With PBEsol (partly with r²SCAN force constants) + T-matrix and Boltzmann transport, we obtain for a Ni-for-C substitution in 4H-SiC [P6_3mc] (4H, C(k) site, neutral charge state, defect concentration 1×10²⁰ cm⁻³) (remark: the same calculation in r2SCAN missed its lab check; from a small supercell, whose images affect the defect strongly) a mode-averaged phonon scattering rate at 2 THz due solely to defect-induced mass disorder of 0.26 ns⁻¹, a mode-averaged phonon scattering rate at 3 THz due solely to defect-induced mass disorder of 1.6 ns⁻¹, a mode-averaged phonon scattering rate at 4 THz due solely to defect-induced mass disorder of 6.9 ns⁻¹, a mode-averaged phonon scattering rate at 6 THz due solely to defect-induced mass disorder of 100 ns⁻¹, a mode-averaged phonon scattering rate at 8 THz due solely to defect-induced mass disorder of 93 ns⁻¹ and a mode-averaged phonon scattering rate at 12 THz due solely to defect-induced mass disorder of 50 ns⁻¹.